First-principles data

lanthanum actinium nitride (LaAc3N4) (Cmmm) by DFT (r2SCAN) => ε_2^inter(0.5 eV) 3.7, ε_2^inter(0.75 eV) 5.3, ε_2^inter(1 eV) 4.7, ε_2^inter(1.25 eV) 4.2, ε_2^inter(1.5 eV) 3.8, ε_2^inter(2 eV) 3.2